Within SevenNet-0 (machine-learned potential), trigonal TaSi3C4 (P3m1) is found to have an elastic tensor component C44 of 78.99 GPa. rhombohedral NiCu2Al2 (R3m) was studied in EAM (force field) (remark: doubtful: it relaxed to a cell whose proportions differ from the given one's by over 8%), where its elastic tensor component C44 equals 23.40 GPa, its νH equals 0.358, its longitudinal sound velocity vl (polycrystalline) equals 4.386 km s⁻¹, its polycrystalline shear wave velocity equals 2.062 km s⁻¹ and its θD from the mean sound velocity equals 288.9 K.